Compound  Space group  System  Theory  Remark  Result
monoclinic SrGe2I6  No. 12  -  GW (G₀W₀@r2SCAN)  -  calculated Eg^dir 3.528 eV
orthorhombic Mg2Hg2ZnSe5  No. 44  -  PET-MAD-S 1.6 (machine-learned potential)  -  formation enthalpy -0.8 eV per atom
monoclinic Pb4SSeTe2  No. 12  -  r²SCAN  -  formation enthalpy -0.6 eV per atom
In2PbFeCl6  R-3  -1.6% uniaxial strain along [11-20]  MS-B86bl  -  net magnetization 0.4 μB per atom
CoNiAs  P4/nmm  -  r²SCAN  -  atomic volume 12 Å3/atom
trigonal SnPt2SSe5  No. 156  -1.2% biaxial strain in the (0001) plane  LDA  doubtful  calculated E_gap 0.3 eV
orthorhombic Y2TaAs3O  No. 71  -  HSE  -  atomic volume 21 Å3/atom
tetragonal SrPtGa2Si  No. 107  at 5 GPa  GGA-PBEsol  -  atomic volume 18 Å3/atom